| Compound | System | Method | Remark | Quadrupole coupling constant C_Q of ¹¹⁵In [MHz] |
|---|---|---|---|---|
| low-density a-InGaZnO$_{4}$ model with ρ = 4.75 g·cm⁻³ | In atom (bonded to 5 O; 3.44 Å from the defect) at interstitial H (charge +1; as a hydroxyl; nearest metals Zn at 2.5 Å, In at 2.6 Å, Ga at 2.6 Å, Zn at 2.6 Å and Zn at 2.8 Å) | LAK on r2SCAN geometries | such values missed their lab check, which had only other elements; a learned potential made the glass; includes a lasting rearrangement of the glass | 361 |